First-principles data

Formula & Case & Method & Remark & Result \\
\hline
diffusion of subsurface F toward the Si-terminated ZrSi$_{2}$(021) surface & axis convention c < a < b, Γ_F = 1.6 nm⁻², subsurface (0–2.58 Å) to surface, between the most stable sites & BEEF-vdW on rescaled rev-vdW-DF2 geometries & not checked against measurements & E$_{a}$ (overall, without ZPE) 0.31 eV \\
O-covered Ir(111) (0.25 ML, fcc sites, 2×2) & Cl atom (bonded to W, and to Ir of the surface; Cl-W 2.82 Å, Cl-surface Ir 2.34 Å) of intact adsorbed WOCl4, areal coverage of 0.98 per square nanometer & r²SCAN+rVV10 & partly dissociated, with a bond stretched by over 18%; at best metastable, as a reacted form is lower; a bond of the surface opens & height relative to the topmost heavy atom of the surface before adsorption 1.1 Å \\
rhombohedral BTO & substitutional Ir impurity at the Ba site (Ir$_{\mathrm{Ba}}$), under the most favourable growth conditions for the dopant, Δμ_Ir = 0 eV and Δμ_Ba = -5.47 eV relative to the elemental phases & r²SCAN with HSE06 band edges & not checked against measurements & energy of formation for net charge +5 with the electron chemical potential at the VBM -3.88 eV; energy of formation for net charge +4 with the electron chemical potential at the VBM -2.95 eV; energy of formation for net charge +3 with the electron chemical potential at the VBM -1.74 eV; energy of formation for net charge +2 with the electron chemical potential at the VBM -0.42 eV; energy of formation for net charge +1 with the electron chemical potential at the VBM 0.87 eV; energy of formation for net charge 0 with the electron chemical potential at the VBM 3.61 eV \\
reactant complex of the gas-phase protolysis Al(CH3CH(CH3)O)(CH3)2 + CH3CH2OH → Al(CH3CH(CH3)O)(CH3CH2O)(CH3) + CH4 & in the singlet electronic state & r²SCAN-D4//ωB97X-D3(BJ) & not checked against measurements & relative enthalpy ΔH at 298 K (isolated reactants taken as zero) -89.1 kJ mol⁻¹ \\
the reaction HCHO* → HCO* + H* on Ru(0001) precovered with 5.9 CH3 per nm² & 1.02 nm² cell & harmonic transition-state theory on optB88-vdW//rev-vdW-DF2 & the same calculation in rev-vdW-DF2 missed its lab check on clean surfaces' barriers; an adsorbed state may be short-lived & log₁₀(k_−1/s⁻¹), reverse step, per site with θ = 1 for each reacting adsorbate, T = 300 °C 6.4 \\
4H-silicon carbide & Cl-H pair (Cl$_{\mathrm{C}}$–H$_{\mathrm{i}}$), C_h site, net magnetic moment 1 μB at q = +1 and 0 μB at q = 0, not the lowest-energy form but a metastable one at q = +1 & DFT-HSE06 & such values missed their lab check & Franck–Condon relaxation energy in charge state +1 after a vertical transition from charge state 0 0.47 eV; dimensionless Huang–Rhys coupling constant S for the defect relaxing in charge state +1 from its charge 0 geometry 7.7; effective vibrational quantum ħΩ at charge +1 along the generalized coordinate Q between charge states +1 and 0 55 meV; Franck–Condon relaxation energy in charge state 0 after a vertical transition from charge state +1 0.31 eV; dimensionless Huang–Rhys coupling constant S for the defect relaxing in charge state 0 from its charge +1 geometry 4.9; effective vibrational quantum ħΩ at charge 0 along the generalized coordinate Q between charge states +1 and 0 54 meV \\
diffusion of the pair of substitutional Al and a vacancy on Ni sites along the (011) twin boundary in MnP-type NiSi & - & DFT-r2SCAN & not checked against measurements; a path might leave an antisite behind & diffusion barrier along [100] 2.16 eV; diffusion barrier along [01$\bar{1}$] 2.17 eV; lowest activation energy for migration along the boundary minus that in the bulk -0.07 eV; migration barrier in the easiest direction minus the bulk's, plus the segregation energy -0.82 eV \\
reaction dmap* + H$_{2}$O$_{2}$* → Hdmap* + OOH* on Ni(111) & Hdmap: 1-dimethylamino-2-propanol, dmap: 1-dimethylamino-2-propoxide & rev-vdW-DF2 & this method missed its lab check; close to its periodic image, so may depend on the cell's size; no saddle was found on the path; a reactant or product has no intact minimum; further bonds break past the saddle & proposed-path barrier height with the reactants adsorbed far apart as the zero of energy 0.24 eV \\
MgO(111) (hydroxylated, bridging OH: 13.1 nm⁻²) & C atom (bonded to 3 H and N; C-N 1.45 Å; one of 6 alike) of intact adsorbed Hf(NMe2)4, areal coverage of 1.09 per square nanometer & r²SCAN on r²SCAN+rVV10 geometries & - & ground-state Bader charge of C 0.38 e; Bader charge of C with the core hole (hole charge included) -0.74 e; core-hole-induced increase in the adsorbate's Bader electron count (overestimates CT) 0.10; spread of initial-state C 1s binding-energy shifts over like sites (maximum minus minimum) 0.12 eV \\
MFM capacitor at V = 0 (film: Pca21 ZrO$_{2}$ (001), both electrodes: W (110)) & 8 cation planes thick, bcc W strained to fit the film, abrupt single-domain model, polarization counted from cubic fluorite, with 1/2 N added for each outermost cation at its top interface, polarized toward the top interface & r²SCAN+rVV10 & not checked against measurements & zero-field P$_{z}$ of the mid-film structure (cubic fluorite reference) 52.7 μC/cm²; electric displacement at the centre of the film 52.5 μC/cm²; perpendicular strain ε$_{⊥}$ at the centre of the film, measured from bulk with the same in-plane lattice -0.1 %; mean out-of-plane polar shift between the cation and anion sublattices in the bulk 0.29 Å \\
amorphous Ta$_{2}$O$_{5}$ surface with OH at an areal density of 4.7 nm⁻² & Ti atom (in C6H15O3Ti; bonded to 3 O, and to 3 O of the surface) of the adsorbed product of the step O-Ti(OiPr)3* + H2O → O-Ti(OH)(OiPr)2* + iPrOH (earlier: Ti(OiPr)4 binds at O-H and loses OiPr as iPrOH), areal coverage of 0.79 per square nanometer & HSE06 ΔSCF on r²SCAN+rVV10 geometries & its lab check passed, but had no case like this; one small patch, and a learned potential made the glass; the surface is metastable, as it has a lower form; its calibration, in a metal, may not carry over; the product may have lower forms; less sure for a transition metal in a compound & Ti 2p3/2 core-level binding energy (CLBE, from the surface's pre-adsorption vacuum level, aligned to one measured peak) 462.43 eV \\
N on Si's site near the interface of pseudomorphic Si0.75Ge0.25 on Si(001) & 3.1 Å into the Si0.75Ge0.25 from interface 1 & DFT-HSE06 & one site in one model; this method missed its lab check & (+1/0) charge transition level above the VBM of Si$_{0.75}$Ge$_{0.25}$ 0.10 eV; (0/-1) charge transition level above the VBM of Si$_{0.75}$Ge$_{0.25}$ 0.59 eV \\